Calculated properties

At the DFT-r2SCAN level, the (0001) surface of Zr3Fe3GaGe2 [P-62m] (ending in Zr3Ga over Fe3Ge2) shows a workfunction of 3.87 eV.
According to DFT-HSE06, the (010) surface of Na2Zn(OH)4 [P21/c] (ending in H over O, OH2, Na and OH, from the bulk band edges) has an ionization potential of 6.72 eV.
At the DFT-r2SCAN level, dilute O_C in AlCTi3 [Pm-3m, no. 221] (remark: with a chemical potential of -2.14 eV for the replaced atom) shows an impurity solution energy relative to its pure element of -5.28 eV.
At the r2SCAN with HSE06 band edges level, V_N in gamma-tantalum oxynitride (Wyckoff 4i, at 0.05 0 0.86 in direct coordinates) (remark: further charges may be stable) shows an emission FWHM at 300 K for hole capture in charge state +1 of 0.56 eV.